| Crystal | Symmetry | Functional | Maximum atomic magnetic moment μ<sub>max</sub> [μ_B] | J<sub>s</sub> [T] | E(lowest non-FM order) − E(FM) [meV per magnetic atom] |
|---|---|---|---|---|---|
| hexagonal CoSe | P6<sub>3</sub>mc | r2SCAN+rVV10 | 2.23 | 0.00 | -190 |